α-cristobalite SiO2(101) with a single-silanol density of 4.9 nm⁻², band of the antisymmetric C-H stretch of CH3 bonded to Al (4 modes per cell) at the reacting site after the step O-SiMe3* + AlMe3 → O-AlMe2* + SiMe4 (earlier: SiMe3(NMe2) binds at O-H and loses NMe2 as HNMe2), lateral cell size 1.6 nm² / r2SCAN+rVV10 (remark: not checked against measurements; the product may have lower forms) / infrared intensity (per cell, field normal to the surface) 28 km/mol